{"compound": "ordered TiSe1.5Te0.5", "space_group": "P3m1", "method": "LDA", "remark": "doubtful: it includes the strain energy of another functional's geometry", "ΔEf [eV atom⁻¹]": -0.89}